rearranged form of amorphous InGaZnO4 with OH, recoil ejection of In from the surface, kick along the outward normal to the In atom, which has 6 In-O bonds to the surface and lies 2.19 Å below the highest atom, 1.16 nm² cell at 0 K
functional: r2SCAN molecular dynamics
remark: not checked against measurements; may be off, as the trajectory didn't conserve energy well; it passes close to another atom; a learned potential made the glass; from the kinematics of one elastic head-on hit from behind, so not a sputtering threshold
minimum incident He ion energy to reach the recoil threshold: 76.6 eV
minimum incident Ne ion energy to reach the recoil threshold: 19.6 eV
minimum incident Ar ion energy to reach the recoil threshold: 13.0 eV
minimum incident Kr ion energy to reach the recoil threshold: 10.2 eV
minimum incident Xe ion energy to reach the recoil threshold: 10.0 eV
lowest primary electron energy able to impart the threshold recoil: 380 keV

fluorinated anatase TiO2(001), with 4.7 terminal F per nm², recoil ejection of O from the surface, O sitting 0.91 Å below the top atom, 2-fold coordinated to substrate Ti, kicked straight out along the normal, lateral cell area 1.28 nm², 0 K
functional: r2SCAN molecular dynamics
remark: not checked against measurements; from the kinematics of one elastic head-on hit from behind, so not a sputtering threshold
minimum incident He ion energy to reach the recoil threshold: 16.0 eV
minimum incident Ne ion energy to reach the recoil threshold: 10.4 eV
minimum incident Ar ion energy to reach the recoil threshold: 12.5 eV
minimum incident Kr ion energy to reach the recoil threshold: 19.0 eV
minimum incident Xe ion energy to reach the recoil threshold: 26.5 eV
lowest primary electron energy able to impart the threshold recoil: 69.9 keV

S-modified Mo(110) (3.6 S nm⁻² added to the bare surface), recoil ejection of S from the surface, PKA: outermost S with 4 S–Mo bonds to the surface, direction: outward normal, cell: 0.84 nm², temperature: 0 K
functional: r2SCAN molecular dynamics
remark: this method missed its lab check on differences between elements' cohesive energies; from the kinematics of one elastic head-on hit from behind, so not a sputtering threshold
minimum incident He ion energy to reach the recoil threshold: 17.4 eV
minimum incident Ne ion energy to reach the recoil threshold: 7.25 eV
minimum incident Ar ion energy to reach the recoil threshold: 6.96 eV
minimum incident Kr ion energy to reach the recoil threshold: 8.59 eV
minimum incident Xe ion energy to reach the recoil threshold: 10.9 eV
lowest primary electron energy able to impart the threshold recoil: 92.1 keV

reconstructed bare monoclinic HfO$_{2}$(001) with O then replaced by 2 F at 0.9 per nm², recoil ejection of Hf from the surface, Hf kicked along the outward surface normal, bonded by 5 Hf-O and 1 Hf-F bonds, 1.20 Å beneath the topmost atom, 1.06 nm² supercell, T = 0 K
functional: r2SCAN molecular dynamics
remark: not checked against measurements; may be off, as the trajectory didn't conserve energy well; from the kinematics of one elastic head-on hit from behind, so not a sputtering threshold
minimum incident He ion energy to reach the recoil threshold: 204 eV
minimum incident Ne ion energy to reach the recoil threshold: 47.8 eV
minimum incident Ar ion energy to reach the recoil threshold: 29.2 eV
minimum incident Kr ion energy to reach the recoil threshold: 20.1 eV
minimum incident Xe ion energy to reach the recoil threshold: 17.9 eV
lowest primary electron energy able to impart the threshold recoil: 798 keV

pristine InAs(110), recoil ejection of In from the surface, In sitting 0.72 Å below the top atom, 3-fold coordinated to substrate As, kicked straight out along the normal, lateral cell area 1.57 nm², 0 K
functional: r2SCAN molecular dynamics
remark: not checked against measurements; from the kinematics of one elastic head-on hit from behind, so not a sputtering threshold
minimum incident He ion energy to reach the recoil threshold: 47.5 eV
minimum incident Ne ion energy to reach the recoil threshold: 12.2 eV
minimum incident Ar ion energy to reach the recoil threshold: 8.08 eV
minimum incident Kr ion energy to reach the recoil threshold: 6.34 eV
minimum incident Xe ion energy to reach the recoil threshold: 6.22 eV
lowest primary electron energy able to impart the threshold recoil: 258 keV

F-modified Al(100) (6.3 F nm⁻² added to the bare surface), recoil ejection of F from the surface, 1.27 nm² slab at 0 K, outermost F launched along the outward normal, 1 bond to substrate Al
functional: r2SCAN molecular dynamics
remark: this method missed its lab check on differences between elements' cohesive energies; from the kinematics of one elastic head-on hit from behind, so not a sputtering threshold
minimum incident He ion energy to reach the recoil threshold: 14.0 eV
minimum incident Ne ion energy to reach the recoil threshold: 8.04 eV
minimum incident Ar ion energy to reach the recoil threshold: 9.19 eV
minimum incident Kr ion energy to reach the recoil threshold: 13.3 eV
minimum incident Xe ion energy to reach the recoil threshold: 18.2 eV
lowest primary electron energy able to impart the threshold recoil: 65.4 keV

bare IrO2(110), recoil ejection of O from the surface, kick along the outward normal to the O atom, which has 2 O-Ir bonds to the surface and is outermost, 1.20 nm² cell at 0 K
functional: r2SCAN molecular dynamics
remark: not checked against measurements; r2SCAN probably overstates the slab's magnetism; from the kinematics of one elastic head-on hit from behind, so not a sputtering threshold
minimum incident He ion energy to reach the recoil threshold: 9.00 eV
minimum incident Ne ion energy to reach the recoil threshold: 5.84 eV
minimum incident Ar ion energy to reach the recoil threshold: 7.05 eV
minimum incident Kr ion energy to reach the recoil threshold: 10.7 eV
minimum incident Xe ion energy to reach the recoil threshold: 14.9 eV
lowest primary electron energy able to impart the threshold recoil: 40.4 keV

O-modified W(110) (10.6 O nm⁻² added to the bare surface), recoil ejection of W from the surface, W launched straight out along the surface normal, 10×W-W + 3×W-O bonds, 1.16 Å under the highest atom, A = 0.85 nm², T = 0 K
functional: r2SCAN molecular dynamics
remark: this method missed its lab check on differences between elements' cohesive energies; the free atom's calculated spin isn't the real one's; it probably has to squeeze past another atom; from the kinematics of one elastic head-on hit from behind, so not a sputtering threshold
minimum incident He ion energy to reach the recoil threshold: 210 eV
minimum incident Ne ion energy to reach the recoil threshold: 49.1 eV
minimum incident Ar ion energy to reach the recoil threshold: 29.8 eV
minimum incident Kr ion energy to reach the recoil threshold: 20.3 eV
minimum incident Xe ion energy to reach the recoil threshold: 18.0 eV
lowest primary electron energy able to impart the threshold recoil: 815 keV